| formula | space group | system | method | remark | result | experimental value |
|---|---|---|---|---|---|---|
| Ta6FeAlGa | P-6 | +0.5% uniaxial strain along [0001] | r2SCAN | - | density of states within about 0.2 eV of the Fermi energy 0.542 states/eV per atom; energy difference ΔE with respect to the unstrained lattice 0.139 meV atom⁻¹; uniaxial tensile stress (negative in compression) 0.681 GPa | - |
| AlGeHf | Cmcm | -0.75% (001) biaxial strain | PBEsol | - | volume 17 Å³ per atom | - |
| Al2InAs3 | Cmc21 | +1.5% uniaxial strain along [001], other dimensions held | PBEsol | - | calculated minimum direct band gap 0.976 eV | - |
| As$_2$SrTl$_2$ | R$\bar{3}$m | - | WC | - | volume 29 Å³ per atom | - |
| FeInY$_3$ | Pm$\bar{3}$m | - | r2SCAN-L | - | density of states within about 0.2 eV of the Fermi energy 0.801 states/eV per atom | - |
| Ba$_2$Ge$_3$H$_3$In$_3$Sr | R3 | - | r2SCAN | - | ΔE$_f$ -0.5 eV per atom | - |
| Fe2CrCSn | P4/mmm | - | r2SCAN+SOC | - | density of states within about 0.2 eV of the Fermi energy 0.663 states/eV per atom; maximum spin magnetic moment on a single atom 1.757 μ_B; maximum magnitude of the site-projected orbital moment 0.029 μ_B | - |
| FLaO$_3$Sr$_2$ | P4/nmm | - | HSE06 | - | volume 19 Å³ per atom | - |
| As$_4$HgIn$_4$Se | R3m | - | r2SCAN | - | volume 29 Å³ per atom | - |
| Ge$_2$SeTe$_2$ | Cmc2$_1$ | - | HSE06 | - | calculated VBM–CBM gap 0.0 eV | - |
| CeK$_3$S$_8$Sb$_2$ | P2$_1$/c | - | r2SCAN | - | maximum spin magnetic moment on a single atom 0.992 μ_B | - |
| HAlSO5 | C2/c | - | r2SCAN | - | volume 10 Å³ per atom | - |
| La$_2$O$_7$Si$_2$ | C2/m | at p = 10 GPa | PBEsol | - | calculated minimum direct band gap 4.799 eV | - |
| AlPu$_3$ | P4mm | - | GAM | - | density of states within about 0.4 eV of the Fermi energy 2.339 states/eV per atom; maximum spin magnetic moment on a single atom 4.896 μ_B | - |
| HNaTe | P2$_1$/m | - | r2SCAN | - | Voigt–Reuss–Hill shear modulus 7.08 GPa; isotropic Young's modulus in the Voigt–Reuss–Hill (VRH) scheme 18.47 GPa; Poisson's ratio ν$_H$ in the Hill approximation 0.304; isotropic aggregate V$_P$ 2.687 km s⁻¹; S-wave velocity of the polycrystalline material 1.427 km s⁻¹ | - |
| Ba$_2$NbO$_6$Ru | I4/mmm | - | PBEsol | - | magnetic moment 0.1 μ_B/atom | - |
| AsMo$_3$P$_2$ | R32 | R32 ordering, 42% unlike pairs | r2SCAN | - | density 7.840 g/cm^3; average distance from each atom to its closest neighbor 2.461 angstrom; lattice constant a 5.667 angstrom; lattice parameter c 19.41 angstrom | - |
| CuSe$_6$Y$_3$ | P$\bar{1}$ | uniaxial strain ∥ [001]: +3% | LDA | - | density of states within about 0.2 eV of the Fermi energy 0.278 states/eV per atom; energy difference ΔE with respect to the unstrained lattice 3.451 meV atom⁻¹; uniaxial tensile stress (negative in compression) 1.217 GPa | - |
| In4N2AsSb | Pmm2 | - | r2SCAN | without LO-TO splitting | ω$_{max}$(Γ) 431 cm-1 | - |
| CdMg$_7$S$_6$Se$_2$ | P3m1 | - | r2SCAN | - | volume 24 Å³ per atom | - |
| IrLiSnTi | F$\bar{4}$3m | - | PBEsol | without LO-TO splitting | ω$_{max}$(Γ) 408 cm-1 | - |
| MoNbSe$_4$ | Cmm2 | - | GFN1-xTB (tight binding) | doubtful: it relaxed to a cell whose proportions differ from the given one's by over 8% | softest optical mode frequency at q = 0 (negative if unstable) 83.38 cm-1 | - |
| Se$_8$Sn$_3$Ta | P$\bar{3}$m1 | in the unit cell of TaSn$_3$S$_8$ | HSE06+D3(BJ) | - | calculated VBM–CBM gap 0.0 eV | - |
| Ga$_2$N$_6$Na$_3$Sc$_3$ | P$\bar{6}$ | - | SevenNet-l3i5 (machine-learned potential) | - | ΔE$_f$ -0.6 eV per atom | - |
| Ac$_2$Br$_2$SeTe | P$\bar{3}$m1 | - | PBEsol | - | reciprocal of the direction-averaged inverse hole effective mass 0.327 m₀ | - |
| Nb3MoAl2C2 | P3m1 | - | PBEsol | - | elastic stiffness coefficient c$_{33}$ 303.6 GPa; elastic stiffness coefficient c$_{44}$ 151.2 GPa; Poisson's ratio ν$_H$ in the Hill approximation 0.231; isotropic aggregate V$_P$ 7.226 km s⁻¹; S-wave velocity of the polycrystalline material 4.274 km s⁻¹; Debye temperature from elastic wave velocities 584.9 K | - |
| Ga$_2$SSe | R3m | +2% (0001) biaxial strain | rev-vdW-DF2 | - | softest optical mode frequency at q = 0 (negative if unstable) 61.20 cm-1 | - |
| Ta2NiSi2 | P4/mbm | - | PBEsol | - | calculated VBM–CBM gap 0.0 eV | - |
| Al$_2$As$_2$GaP | Imm2 | - | PBEsol | - | ε(0) 12 | - |
| MoS$_4$Sn | I4$_1$md | - | r2SCAN | - | density 4.397 g/cm^3; average distance from each atom to its closest neighbor 2.380 angstrom; lattice constant a 8.281 angstrom; lattice parameter c 7.555 angstrom; S-site bond length averaged over the 3 nearest neighbours 2.497 angstrom | - |
| Sb2Se2Te | R-3m | +1% uniaxial strain along [11-20] | HSE06+D3 | - | avg. transverse strain ε$_T$ -0.348 % | - |
| anatase O$_2$Ti | I4$_1$/amd | uniaxial strain ∥ [100]: -1% | MS0 | - | photon energy at which the absorption coefficient reaches 10 μm⁻¹ 3.501 eV; 589 nm reflectivity 19.42 %; n(589 nm) 2.576; imaginary part of the refractive index at 589 nm 0.000; n(193 nm) 1.935; imaginary part of the refractive index at 193 nm 1.078 | unstrained O2Ti (anatase, I41/amd): refractive index = 2.54 (at 589 nm, mean of principal indices) |